Simulation summary

Within r2SCAN, the (10-10) surface of CaCu2Ge (P63/mmc) (7.1 Å film) (remark: doubtful) is found to have a work function of 3.35 eV. Within MGGAC, an Al-on-Sn substitution (Al_Sn) (site 2 of 4) in a sheet of HfSn4SSe9 (25% Al) is found to have a work function of 6.81 eV. The (001) surface of NbSn (Cmcm) (17.7 Å film) was studied in PBEsol, where its work function equals 3.92 eV. Within r2SCAN, the (100) face of BaRh2Zn2 (I4/mmm, No. 139) (6.7 Å film) is found to have a work function of 3.56 eV.